Simulation summary

When CdZn4S2Se3 [R3m] (-1.2% biaxial strain in the (0001) plane) is calculated with PBEsol, the mean electron effective mass is 0.11 m_e.
We ran r²SCAN on γ-Ni$_{2}$SiO$_{4}$ (-1.5% axial strain in the [111] direction) and found that its mean electron effective mass is 1.42 m_e.